Calculated properties

- α-cristobalite SiO2(101) with a single-silanol surface concentration of 4.9 × 10¹⁴ cm⁻², reaction O-H* + Al2Me6 → O-Al2Me5* + CH4 (first ligand exchange), simulation cell of area 1.63 nm²: HSE06-D3(BJ)//r²SCAN+rVV10 with a ωB97M-V cluster correction (remark: not checked against measurements) energy of adsorption of the unreacted species (exothermic taken as negative) -0.75 eV, reaction energy from separated reactants to separated products -2.62 eV, pre-desorption reaction energy E_rxn (vs. separated reactants) -2.77 eV, energy of desorption of the volatile reaction product 0.16 eV
- surface-fluorinated monoclinic HfO2(-111) (F coverage: 18.3 atoms/nm²), ligand transfer F* + HBr → Br* + HF, which hands Br to a top Hf atom (originally bonded to 5 F and 3 O), cell area 1.31 nm²: r²SCAN+rVV10 (remark: the saddle covers only part of the step; the starting site has a lower form; the surface is metastable, as it has a lower form) zero-point vibrational energy correction to the barrier from the adsorbed state 0.05 eV, zero-point vibrational energy correction to the TS energy, with separated reactants as the zero of energy 0.10 eV